Calculated properties

* tetragonal Pd4Mg3Al [P4/mmm, #123], P4/mmm ordering, 33% unlike pairs: HSE12s (remark: doubtful: it includes the strain energy of another functional's geometry) energy relative to the Im-3m ordering -7.624 meV/atom